{"formula": "wet-chemical Si-H bond oxidation by aqueous H2O2 in a Si(GeH3)(SiH3)2-H cluster representing SiGe", "case": "concerted oxidation with 3 additional explicit waters, etchant concentration 1 mol L⁻¹", "xc": "r²SCAN-D4/SMD//B3LYP-D4", "remark": "this method missed its lab check; the change with temperature is unreliable; B3LYP-D4 and ωB97M-V disagree, so the saddle may be misplaced", "log10 of the reaction rate per bond in 1/s from the Eyring equation at 80 °C with 1 M etchant": -3.3}
{"formula": "4H-SiC", "case": "Cl_C-V_Si pair, polytype 4H, defect charge +1, total spin 1, occupying hexagonal silicon and quasicubic carbon lattice sites, point group close to Cs", "xc": "DD-PBE0 on HSE06 geometries", "remark": "such values missed their lab check; not corrected for spin contamination", "spin-spin dipolar zero-field splitting parameter D [MHz]": 1763, "unsigned ZFS E value (electron spin dipolar term only) [MHz]": 266}
{"formula": "HfZrO4", "sg": "Cmmm", "case": "Ti on Zr's site", "xc": "G0W0@r²SCAN + r²SCAN relaxation energies", "remark": "less sure for a partly filled d or f shell; the host's gap may be too narrow; not converged with the cell's size; not checked against measurements", "E(-1/0) - E_VBM [eV]": 3.92}
{"formula": "dissociation of gaseous LaO(OH) into LaO and OH", "xc": "ωB97M-V//ωB97X-D3(BJ)", "remark": "not checked against measurements", "D_0 [eV]": 4.79}
{"formula": "an O vacancy with added 2 H near the interface of amorphous SiO2 on amorphous InGaZnO4", "case": "1.6 Å into the amorphous SiO2 from interface 1", "xc": "r2SCAN", "remark": "one site in one model; the passivant doesn't stay bonded at the defect; binding against interstitial H probably comes from the glass's unlike sites, not an attraction; includes a wider rearrangement of the stack; its depth differs with its charge; not checked against measurements", "energy gained by binding 2 separate interstitial H atoms from 4.1 Å into a-SiO2 (positive if bound), EF at the middle of the a-InGaZnO4 band gap [eV]": 1.26}
{"formula": "F-for-O substitution in amorphous In-Zn oxide with 5 In to every 1 Zn", "case": "O site, original bond lengths 2.07 Å (Zn) and 2.16, 2.19, 2.33 Å (In)", "xc": "r2SCAN", "remark": "a learned potential made the glass; not checked against measurements; one site in one model; in a larger cell the conduction band may take its electrons; includes a lasting rearrangement of the glass", "E_CBM - E(-1/+1) [eV]": -1.22}
{"formula": "wurtzite GaN co-doped with Sr (25% of cation sites) and Sn (25% of cation sites)", "case": "fully relaxed, single Ga24Sr12Sn12N48 SQS", "xc": "r²SCAN+rVV10", "average Bader charge per Ga atom [e]": 1.62, "average Bader charge per Sr atom [e]": 1.45, "average Bader charge per Sn atom [e]": 1.94, "average Bader charge per N atom [e]": -1.66}
{"formula": "O vacancy near the interface of SiO2 on Si3N4", "case": "2-coordinated site (all Si) in a-SiO2, 1.5 Å away from interface 1, EF at the top of the a-Si3N4 valence band, μ set by molecular O2", "xc": "r2SCAN", "remark": "one site in one model; not converged with the cell's size; not checked against measurements", "defect formation energy in charge state +2 [eV]": 6.25}
{"formula": "bare (010) surface of NiSi (space group Pnma, b < a and b < c)", "case": "Ni atom (in C3NiO3; bonded to 3 C, and to Si and 2 Ni of the surface) of reacted Ni(CO)4 (split into C3NiO3 (on Ni and Si) and CO (on Ni)), at a coverage of 0.89/nm²", "xc": "PBEsol ΔSCF on r²SCAN+rVV10 geometries", "remark": "its lab check passed, but had no case like this; the thin slab distorts; the surface is metastable, as it has a lower form; its calibration, in a metal, may not carry over; other products may be lower; less sure for a transition metal in a compound", "binding energy of the Ni 2p3/2 photoemission line (zero at the Fermi level, calibrated using one measured line) [eV]": 854.15}
{"formula": "free-standing (110) film of 14 cation layers cut from zinc blende (F-43m) ZnO", "case": "Miller indices referred to a 4.5 × 4.5 × 4.5 Å cell, clean surface", "xc": "r²SCAN+rVV10", "remark": "not checked against measurements", "surface energy (mean of both faces) [J m⁻²]": 1.3, "E_rel (ref. bulk WZ, P63mc) [meV per cation]": 191.5, "energy of the crystal that it was cut from relative to the bulk wurtzite (P63mc) phase [meV per cation]": 17.1, "absolute vacuum-level difference between the two surfaces [eV]": 0.00}
{"formula": "aqueous half-reaction [Cu(NH3)(H2O)4]²⁺ + e⁻ ⇌ [Cu(NH3)(H2O)2]⁺ + 2 H2O", "xc": "ωB97M-V/SMD//B3LYP-D4 with no outer waters and a literature proton hydration energy", "remark": "this method missed its lab check; the method's mean absolute error on like measurements is 0.49 V", "standard reduction potential vs. SHE [V]": 0.84}
{"formula": "cubic YPd3S4", "sg": "Pm-3n", "case": "crystal structure from r2SCAN", "xc": "r²SCAN + spin-orbit coupling + Boltzmann transport with a constant mean free path", "remark": "the same calculation in r2SCAN missed its lab check; the mean Hall coefficient's sign depends on the scattering that is assumed", "weak-field ordinary Hall coefficient at 295 K [×10⁻¹⁰ m³/C]": 2.48}